ωB97X-D3(BJ) gives the pre-reaction complex of the gas-phase ligand exchange Ti(CH3)Cl3 + BH3 → TiHCl3 + BH2CH3 (singlet state) an entropy relative to the separated reactants at 298 K and 1 bar of -152.1 J/(mol K), a d(Ti–B) of the additional bond between the reactants of 2.25 Å, a Ti–B Mayer BO (additional inter-reactant bond) of 0.43, a d(Ti–H) of the additional bond between the reactants of 2.01 Å, a Ti–H Mayer BO (additional inter-reactant bond) of 0.24 and a d(Cl–B) of the additional bond between the reactants of 1.91 Å. ωB97M-V/SMD//B3LYP-D4 with 12 explicit outer waters predicts that aqueous S²⁻ (singlet; ligand, in any protonation state: sulfide) has a mean total outer-water charge ⟨Q_IAO⟩ of -0.78 e. RPBE gives C solute at the Σ9(114)[1-10] STGB in bcc Mo (one impurity atom per 0.84 nm²) (remark: the same calculation in r2SCAN missed its lab check) a segregation energy from interstitial solution in bulk molybdenum to the energetically most favourable site (negative if bound) of -2.50 eV. r2SCAN-D4/SMD//B3LYP-D4 gives Ge–O bond cleavage in Ge(OH)3-OGeH3 (a cluster model of GeO2) by H3PO4 in aqueous solution (microsolvated by 3 extra waters, 1 mol/L etchant, associative route) (remark: this method missed its lab check) a Gibbs free energy change from the separated reactants to the product complex at 25 °C of 10.2 kJ/mol. ωB97M-V//ωB97X-D3(BJ) predicts that the gas-phase dissociation WCp(NO)⁻ → W(NO) + Cp⁻ (remark: not checked against measurements; a ground state's spin is unsure; spin-contaminated) has an E_diss at 0 K of 3.95 eV. HSE06 hybrid DFT predicts that a complex of an oxygen-site vacancy and an oxygen-site vacancy in alpha-quartz germanium(IV) oxide (charge +1, spin 1/2, about C1 symmetry, nucleus: O with 2 Ge at 1.73 to 1.78 Å, 1.78 Å from the atom with the most spin, the higher in isotropic coupling's size of 2 such) (remark: this charge is never the stable one) has a ¹⁷O A-tensor eigenvalue of smallest magnitude of -61.6 MHz, an oxygen-17 hyperfine interaction tensor eigenvalue with the middle absolute value of -63.8 MHz, a principal component of A(¹⁷O) with the largest absolute value of -87.6 MHz and an A_iso^core(¹⁷O) of 4.04 MHz. HSE06 on r2SCAN geometries gives an O atom (bonded to 2 Ga and 1 Zn; 3.52 Å from the defect) at an O vacancy (charge +2; the missing O was bonded to 1 In, 1 Ga and 1 Zn; nearest metals In at 2.2 Å, Ga at 2.5 Å, Zn at 2.7 Å, Zn at 3.0 Å and Ga at 3.8 Å) in a-In–Ga–Zn–O with cation ratio In:Ga:Zn = 1:3:2 (remark: such values missed their lab check; a learned potential made the glass; includes a lasting rearrangement of the glass) a C_Q (e²qQ/h) of ¹⁷O of 5.84 MHz. ωB97X-D3(BJ) predicts that the gas-phase silylation Pt(CH3)2(cod) + Si2H6 → Pt(SiH3)(CH3)(cod) + SiH3CH3 (cod: 1,5-cyclooctadiene) has a length of the first reactant's platinum–carbon bond undergoing reaction of 2.06 Å, a BO_Mayer(Pt–C) of the reacting bond in reactant 1 of 0.93, a q_Hirshfeld(Pt) in the first reactant of 0.36 e, a length of the reacting Si–Si bond in the second reactant of 2.33 Å, a Si–Si Mayer BO (reacting bond of reactant 2) of 0.95 and a q(Si) (Hirshfeld, reacting atom of reactant 2) of 0.2 e. TASK gives an N vacancy with added 2 H near the interface of Si3N4 on Si(001) (at a depth of 0.1 Å in the Si from interface 1) (remark: one site in one model; one charge is only metastable; the same calculation in HSE06 missed its lab check) a Fermi energy relative to the Si VBM at which charge states 0 and -1 are equally stable of 1.10 eV. r2SCAN+rVV10 gives Zn-Hf co-doped wurtzite AlN with 4.17% Zn and 4.17% Hf on the cation sites (zero pressure, one Al44Zn2Hf2N48 SQS) (remark: not checked against measurements) an a-axis lattice constant of 3.131 Å and a unit-cell parameter c of 4.995 Å. r2SCAN+rVV10 predicts that the reaction Mg-O-H* + Hf(NMe2)4 → Mg-O-Hf(NMe2)3* + HNMe2 (next cycle's ligand exchange; following O-H* + MgCp2 → O-Mg(C5H5)* + CpH and then O-Mg(C5H5)* + H2O → O-Mg(OH)* + CpH; the grafted Mg is bonded to two O and one OH of the surface) on hydroxylated α-cristobalite SiO2(101) with 4.9 single silanols per nm² (1.63 nm² surface cell) (remark: not checked against measurements; other bonds change too; the reference surface relaxed to a lower form) has a reactant adsorption energy (negative if bound) of -1.91 eV. rev-vdW-DF2 gives cyclo[CH2CH2CH2CH2CH] adsorbed on the Al-terminated (001) surface of θ-CuAl2 a net charge of the adsorbed species by Bader analysis of -0.73 e, an adsorbate-induced work function change, one adsorbate per 1.46 nm² of -0.08 eV and a highest adsorbate normal-mode frequency (harmonic approximation) of 2989 1/cm.